{"formula": "Y5Cd", "sg": "P4/mmm, no. 123", "xc": "GGA-PBEsol", "bulk modulus [GPa]": 46}